Simulation summary

monoclinic K$_{2}$Mg$_{3}$Cl$_{8}$ in C2/m, no. 12 (evaluated at temperature T = 300 K) was studied in r2SCAN+rVV10, where its frequency ω at which the normalized cumulative κ$_{L}$ of 100 nm grains reaches 50% equals 48 cm^-1 and its frequency ω at which the normalized cumulative κ$_{L}$ of 100 nm grains reaches 90% equals 150 cm^-1.